MoO3 (Cmcm), (111)-oriented surface, top layer half a plane of O, then O and O, from the bulk band edges / HSE06 / electron affinity (EA): 6.16 eV [measured: MoO3 (Pnma): electron affinity = 6.4 eV]
spurrite (Ca5Si2O8(CO3)), (100)-oriented surface, top layer O, then C, from the bulk band edges / HSE06 / electron affinity (EA): 1.03 eV
MgHfN2 (I4_1/amd), (101)-oriented surface, top layer MgN, then HfN, from the bulk band edges / r2SCAN / electron affinity (EA): 3.02 eV
AgCuIn2S4 (I-42m), (001) surface, ending in half a plane of AgCu over 2 S, from the bulk band edges / r2SCAN / electron affinity (EA): 4.75 eV
La2OSeF2 (R-3m), (10-17)-oriented surface, top layer F, then O, from the bulk band edges / r2SCAN / electron affinity (EA): 2.31 eV
Co3InSnS2 (R-3m), (01-12) surface, ending in CoInSn over S, from the bulk band edges / r2SCAN / electron affinity (EA): 4.07 eV
BaHfS3 (Pnma), (001)-oriented surface, top layer 2 S, then S, from the bulk band edges / HSE06 / electron affinity (EA): 4.58 eV
Zr2(PO4)2(SeO4) (Cc), (001)-oriented surface, top layer O, then Zr, from the bulk band edges / HSE06 / electron affinity (EA): 3.67 eV
Ba2ZnTeO6 (R-3m), (10-11) surface, ending in half a plane of Te over ZnO2, from the bulk band edges / r2SCAN / electron affinity (EA): 2.73 eV
Ba2As2S5 (Pca21), (100) surface, ending in S (out of AsS) over As (out of AsS), S, S, Ba2S, As2S, S, Ba2S, S, S, AsS, AsS, S, S, Ba2S, S, As2S, Ba2S, S, S, AsS, AsS and S, from the bulk band edges / r2SCAN+rVV10 / electron affinity (EA): 3.89 eV
half-Heusler TaRuSb, (111)-oriented surface, top layer Ta, then Ru, from the bulk band edges / HSE06 / electron affinity (EA): 3.06 eV
Ca9Sn3O2 (P-3m1), (01-12)-oriented surface, top layer half a plane of Ca, then Ca3Sn3O2, from the bulk band edges / r2SCAN / electron affinity (EA): 1.76 eV
CrSiF6 (P-1), (10-1)-oriented surface, top layer F, then F and F, from the bulk band edges / r2SCAN+U / electron affinity (EA): 3.61 eV
ZnIn2SnAs4 (I-42m), (101) surface, ending in half a plane of Zn over As, from the bulk band edges / HSE06 / electron affinity (EA): 4.57 eV
Ca2SiO4 (P2_1/c), (011)-oriented surface, top layer CaO, then Ca, from the bulk band edges / r2SCAN / electron affinity (EA): 0.14 eV
Cs2KCoF6 (Immm), (110)-oriented surface, top layer KCoF4, then F, from the bulk band edges / r2SCAN+U / electron affinity (EA): 4.59 eV
ordered Ba0.5Sr0.5Te0.5Se0.5 (R3m), (10-11)-oriented surface, top layer half a plane of Ba, then Se, from the bulk band edges / HSE06 / electron affinity (EA): 1.34 eV
Sr3AlHO4 (I4/mcm), (112)-oriented surface, top layer half a plane of Sr4O2, then 2 O, from the bulk band edges / HSE06 / electron affinity (EA): -2.37 eV
Ca2MnO4 (I4/mmm), (100)-oriented surface, top layer Ca2MnO4, then Ca2MnO4, from the bulk band edges / HSE06 / electron affinity (EA): 3.36 eV
Mn2Fe(CN)6 (P-31m), (11-20)-oriented surface, top layer N (out of C2N), then half a plane of C, 2 N, 2 C (out of C2N) and Mn2Fe, from the bulk band edges / HSE06 / electron affinity (EA): 4.36 eV
KCdGeAs2 (P-1), (010) surface, ending in Cd over 2 As, from the bulk band edges / HSE06 / electron affinity (EA): 2.72 eV
C4H6O7Sr (P21), (10-1) surface, ending in H (out of CH) over 2 O, H, H, O, C, C (out of CH) and H, from the bulk band edges / r2SCAN+rVV10 / electron affinity (EA): 2.10 eV
Ag3Sn2Ge3P6 (I-43m), (211) surface, ending in Ag over Ge2P2, from the bulk band edges / r2SCAN / electron affinity (EA): 4.13 eV
K3NbS4 (Pnma), (011)-oriented surface, top layer S, then S, from the bulk band edges / HSE06 / electron affinity (EA): 2.99 eV
Au3SnP7 (P2_1/m), (010)-oriented surface, top layer Au, then 2 P, from the bulk band edges / r2SCAN / electron affinity (EA): 5.22 eV
ScIn(PO4)2 (I-4m2), (100)-oriented surface, top layer 2 O, then ScInP2O4, from the bulk band edges / r2SCAN / electron affinity (EA): 3.54 eV
BaBAsS4 (Pnma), (100)-oriented surface, top layer S, then BAs, 2 S and S, from the bulk band edges / HSE06 / electron affinity (EA): 3.82 eV
NbBr4 (C2/m), (20-1) surface, ending in 3 Br over Br, from the bulk band edges / r2SCAN+rVV10 / electron affinity (EA): 5.32 eV
BaLaCuS3 (Pnma), (100)-oriented surface, top layer S, then S (out of LaS), La (out of LaS) and Cu, from the bulk band edges / HSE06 / electron affinity (EA): 4.97 eV
FeNbO4 (C2/m), (010)-oriented surface, top layer FeNbO4, then FeNbO4, from the bulk band edges / HSE06 / electron affinity (EA): 4.10 eV
cubic ZrO2 (Fm-3m), (111) surface, ending in O over Zr, from the bulk band edges / r2SCAN / electron affinity (EA): 3.25 eV [measured: ZrO2 (phase not stated): electron affinity = 2.5 eV]
phenacite-type Ge3N4, (10-10)-oriented surface, top layer Ge, then N, from the bulk band edges / r2SCAN / electron affinity (EA): 3.38 eV